compound & symmetry & case & method & remark & result \\
\hline
Sc2MnRh3 & Cmmm & - & r²SCAN & - & average DOS within approximately ±0.2 eV of the Fermi level 0.294 states/eV per atom; spin polarization ratio near the Fermi energy 18.51 %; maximum spin magnetic moment on a single atom 4.120 μ_B \\
Pb$_{6}$Se$_{5}$S & P$\bar{6}$2m & - & r²SCAN & - & bulk elastic modulus 51 GPa \\
BiCuAuIn & P3m1 & neutral In antisite on the Bi site, relative to the pure elements, supercell of 36 atoms & PBEsol & - & defect formation energy -0.27 eV \\
Ni$_{6}$PtGe & P$\bar{6}$m2 & neutral H at an interstitial site, supercell size: 24 atoms & PBEsol & - & average DOS within approximately ±0.4 eV of the Fermi level 1.402 states/eV per atom; spin polarization ratio near the Fermi energy -15.21 %; maximum spin magnetic moment on a single atom 0.261 μ_B \\
Sn$_{2}$Rh & I4/mcm & As atom occupying a Sn lattice site, dopant: As, 25% & mBEEF & - & average DOS within approximately ±0.4 eV of the Fermi level 0.435 states/eV per atom \\
Ni$_{2}$Co$_{3}$Fe$_{3}$ & R$\bar{3}$m & - & r²SCAN+rVV10 & doubtful: it includes the strain energy of another functional's geometry & E$_{f}$ 0.02 eV per atom \\
Hf$_{4}$Ba$_{5}$S$_{13}$ & I4/mmm & Ca atom occupying a Ba lattice site (site 2 of 3), substitution level 1/10 & r²SCAN & - & length of lattice vector a 4.984 angstrom; c-axis lattice parameter 45.61 angstrom; per-atom volume change ΔV/V$_{0}$ -0.098 % \\
ZrHf$_{3}$S$_{7}$Te & P3m1 & Bi atom occupying a Zr lattice site, substitution level 1/4 & r²SCAN-L & doubtful: it includes the strain energy of another functional's geometry & energy of substitution 4.25 eV \\
PtTiO$_{4}$ & I4$_{1}$md & - & SevenNet-0 (machine-learned potential) & - & E$_{f}$ -1.78 eV per atom \\
Co$_{7}$Fe & Fm$\bar{3}$m & neutral Fe antisite on the Co site (next to 12 Co), supercell size: 32 atoms & PBEsol & - & average DOS within approximately ±0.4 eV of the Fermi level 1.140 states/eV per atom; spin polarization ratio near the Fermi energy -45.11 %; total spin magnetic moment of the cell 56.28 μ_B; maximum spin magnetic moment on a single atom 2.612 μ_B \\
In4N3P & Pm & neutral P interstitial, 32-atom cell & PBEsol & - & total spin magnetic moment of the cell 0.909 μ_B; maximum spin magnetic moment on a single atom 0.103 μ_B \\
Hg$_{3}$Zn$_{2}$Se$_{2}$Te$_{3}$ & Cm & - & r²SCAN & - & volume 30.0 Å3/atom \\
Ta3W3S6SbTe5 & P31m & close pair & PET-OMat-S (machine-learned potential) & doubtful: it includes the strain energy of another functional's geometry & E(pair) − E(isolated defects) -0.406 eV \\
Ta$_{2}$YLaO$_{8}$ & C2 & - & HSE06@PBE & - & calculated width of the largest electronic gap close to E$_{F}$ 5.941 eV; calculated electronic gap between occupied and empty levels 5.941 eV \\
Co3PdNi2 & P4/mmm & (110) surface, 3.5 Å film & PBEsol & - & calculated bandgap 0.00 eV \\
rhombohedral potassium niobate & - & - & RS-DDH & - & calculated width of the largest electronic gap close to E$_{F}$ 3.932 eV; calculated electronic gap between occupied and empty levels 3.932 eV \\
ZnLi$_{2}$Si & P$\bar{3}$m1 & Ga atom occupying a Zn lattice site, substitution level 1/18 & WC & - & average DOS within approximately ±0.4 eV of the Fermi level 0.083 states/eV per atom \\
InTeS(110) surface & P2$_{1}$/c & film thickness 8.4 Å & PBEsol+D3(BJ) & doubtful: it includes the strain energy of another functional's geometry & surface energy γ 0.56 J/m2 \\
strontium orthostannate (Sr$_{2}$SnO$_{4}$) & P4$_{2}$/ncm & Cd atom occupying a Sn lattice site, substitution level 1/4 & PBEsol & doubtful & energy of substitution 5.35 eV \\
ZnPbTe$_{2}$ & R3m & atomically thin sheet, layer number N = 1 & sX-LDA & doubtful & ionization potential 6.00 eV \\
AgSrBa$_{2}$ & R3m & - & PBEsol & - & calculated bandgap 0.00 eV \\
TiSnAg$_{2}$S$_{4}$(010) surface & Pmn2$_{1}$ & film thickness 13.1 Å & PBEsol & - & surface energy γ 0.18 J/m2 \\
Ru$_{2}$ScLaO$_{6}$ & R3 & - & OFR2 & doubtful: it includes the strain energy of another functional's geometry & E$_{f}$ -2.17 eV per atom \\
AlAu$_{2}$ & - & (110)-oriented film, approximately 10 Å thick & r²SCAN & - & work function φ 4.63 eV \\